DFT results

rhombohedral Co$_{2}$NiRuSi$_{8}$ in R3m, +2.25% (0001) biaxial strain, out-of-plane dimension fixed by DFT-PBE → DOS within ~0.4 eV of E$_{F}$ 0.362 states/eV per atom, average in-plane stress (tensile positive) 7.404 GPa